With r²SCAN+D3(BJ), we obtain for Zr2S2SeTe (P3m1) a density of states within about 0.2 eV of the Fermi level of 0.224 states/eV per atom.

Calculations on Fr2LuAgBr6 (Fm-3m) with r²SCAN+D3(BJ)-ATM yield a formation energy of -1.95 eV/atom.